First-principles data

r²SCAN predicts that InTaSe₄ (P2/c, no. 13) (+1% uniaxial strain along [100]) has a longest In–X distance (X = first-shell neighbor) of 2.844 Å and a strain averaged over the two transverse directions of -0.287 %.

r²SCAN gives ZnPt₂In (Pmm2, no. 25) a longest In–X distance (X = first-shell neighbor) of 3.072 Å.

r2SCAN+D3(BJ) predicts that In₂Se₅S (P1, no. 1) (+2% uniaxial strain along [001]) has a longest In–X distance (X = first-shell neighbor) of 2.661 Å and a strain averaged over the two transverse directions of -0.485 %.